| crystal | symmetry | case | theory | E_vac − E_F [eV] |
|---|---|---|---|---|
| Ir5Ta(100) | Cmmm, orthorhombic | thickness t = 7.7 Å | HSE06 | 5.16 |